DFT results

[RPBE-D3//r²SCAN+rVV10] SiMe4 adsorbed on hydroxylated α-Al2O3(0001), with 15.3 bridging OH per nm², coverage 0.73 per nm², intact (remark: not checked against measurements): energy of adsorption, negative when adsorption is favorable = -0.50 eV
[a collision-limit estimate on ωB97M-V//PBE0-D3(BJ)] gas-phase reaction GeMe3(OEt) → GeMe3 + OEt (remark: not checked against measurements): log10 of an upper bound on the high-pressure rate constant in s⁻¹ at 200 °C = -22.9, log10 of an upper bound on the high-pressure rate constant in s⁻¹ at 300 °C = -15.5, log10 of an upper bound on the high-pressure rate constant in s⁻¹ at 400 °C = -10.2
[PBEsol + Boltzmann transport with a constant mean free path] RhSb in Pnma, r2SCAN structure, axes b < a < c (remark: the same calculation in r2SCAN missed its lab check; the mean Hall coefficient's sign depends on the scattering that is assumed): ordinary RH (B ∥ a, B → 0, 295 K) = 0.506 ×10⁻¹⁰ m³/C, ordinary low-field Hall coefficient RH for B ∥ b at 295 K (negative for electrons) = -4.06 ×10⁻¹⁰ m³/C, RH (ordinary, B → 0, B ∥ c, T = 295 K, negative if electron-like) = 0.189 ×10⁻¹⁰ m³/C, ordinary Hall effect (OHE) coefficient averaged over orientations at 295 K (weak field, negative for electrons) = -1.12 ×10⁻¹⁰ m³/C
[CCSD(T)//ωB97X-D3(BJ)] the gas-phase ion-pair formation e⁻ + SeMeBr → SeMe⁺ + Br⁻ + e⁻ (remark: not checked against measurements): thermochemical threshold at 0 K = 7.74 eV